First-principles data

Formula; Space group; System; Theory; Average volume per atom [Å³/atom]
GdCuInO₄; I4mm; at 2 GPa; PBEsol; 12